Ge2Rh2Th in I4/mmm | r²SCAN | mass density 10.68 g cm⁻³ | formation energy ΔEcp relative to the most competing phases 22 meV/atom | atomization energy per atom 5.82 eV per atom | electronic density of states at the Fermi level N(EF) 0.66 per eV per atom
HgNi in Pm-3m | r²SCAN | mass density 14.31 g cm⁻³ | formation energy ΔEcp relative to the most competing phases 234 meV/atom | atomization energy per atom 2.33 eV per atom | electronic density of states at the Fermi level N(EF) 0.58 per eV per atom; vs measured: HgNi (AuCu (L1_0) type, P4/mmm): density = 15.4 g/cm³ (X-ray density, X-ray diffraction)
ScSiTe in Cmcm | PBE | mass density 4.28 g cm⁻³ | formation energy ΔEcp relative to the most competing phases 159 meV/atom | atomization energy per atom 4.41 eV per atom | electronic density of states at the Fermi level N(EF) 0.45 per eV per atom
BaPtRaRb in P3m1 | r2SCAN+rVV10 | mass density 4.86 g cm⁻³ | formation energy ΔEcp relative to the most competing phases 15 meV/atom | atomization energy per atom 3.17 eV per atom | electronic density of states at the Fermi level N(EF) 0.56 per eV per atom
B2MnRh5Sc2 in P4/mbm | r²SCAN | mass density 8.53 g cm⁻³ | formation energy ΔEcp relative to the most competing phases -64 meV/atom | atomization energy per atom 5.94 eV per atom | electronic density of states at the Fermi level N(EF) 0.36 per eV per atom
CsLa3SbTe in I4/mmm | PBE | mass density 4.99 g cm⁻³ | formation energy ΔEcp relative to the most competing phases 48 meV/atom | atomization energy per atom 4.02 eV per atom | electronic density of states at the Fermi level N(EF) 0.88 per eV per atom
LaNi2Si2 in I4/mmm | r²SCAN | mass density 6.37 g cm⁻³ | formation energy ΔEcp relative to the most competing phases -9 meV/atom | atomization energy per atom 5.29 eV per atom | electronic density of states at the Fermi level N(EF) 0.71 per eV per atom
HSi16W8 in Pmm2, NSP calculation | r²SCAN | mass density 9.80 g cm⁻³ | atomization energy per atom 5.86 eV per atom | electronic density of states at the Fermi level N(EF) 0.156 per eV per atom
B5MgNb2 in R-3m | r²SCAN | mass density 5.44 g cm⁻³ | formation energy ΔEcp relative to the most competing phases 39 meV/atom | atomization energy per atom 6.30 eV per atom | electronic density of states at the Fermi level N(EF) 0.29 per eV per atom
BO7PZn3 in P-6 | r²SCAN | mass density 4.35 g cm⁻³ | formation energy ΔEcp relative to the most competing phases 1 meV/atom | atomization energy per atom 4.91 eV per atom; vs measured: density = 4.301 g/cm³ (β, hexagonal, calculated from X-ray cell)
CeCsTe4 in P4/nbm | r2SCAN+rVV10 | mass density 5.63 g cm⁻³ | formation energy ΔEcp relative to the most competing phases 3 meV/atom | atomization energy per atom 3.68 eV per atom
AuCaPb in P-6m2 | r²SCAN | mass density 9.72 g cm⁻³ | formation energy ΔEcp relative to the most competing phases -21 meV/atom | atomization energy per atom 3.44 eV per atom | electronic density of states at the Fermi level N(EF) 0.26 per eV per atom